Simulation summary

When BaMg2Au2 (space group I4/mmm) is calculated with PBEsol, the lowest optical phonon at the zone centre (negative if imaginary) is 66.80 cm⁻¹.